First-principles data

When gaseous HNO3 (name: nitric acid) is calculated with ωB97M-V//ωB97X-D3(BJ), the O 2p share of the extra electron's orbital in the much stretched anion is 59 %, the N 2p share of the extra electron's orbital in the much stretched anion is 22 %, the N 2s share of the extra electron's orbital in the much stretched anion is 14 %, the share of the extra electron's orbital in the much stretched anion that lies outside the free atoms' occupied shells is 5 % and the root-mean-square radius of the extra electron's orbital in the much stretched anion is 1.4 Å.